r2SCAN+rVV10 gives the reaction Si-O + HCl → Si-Cl + H-O of one molecule with one Si-O bond in borosilicate glass (Si<sub>30</sub>B<sub>8</sub>O<sub>72</sub> model, Si:B = 15:4) (breaking one 1.63 Å bond picked to give a low-energy product, where the target Si has 4 bonds to O and the outgoing O has 1 to B and 1 to Si, meeting at 137°) (remark: this method missed its lab check on reaction energies; the glass is a bond-switching model) a reaction Gibbs energy at 25 °C and 1 bar partial pressure of each gas of 0.23 eV, a reaction Gibbs energy at 400 °C and 1 bar partial pressure of each gas of 0.82 eV and a reaction Gibbs energy at 900 °C and 1 bar partial pressure of each gas of 1.58 eV.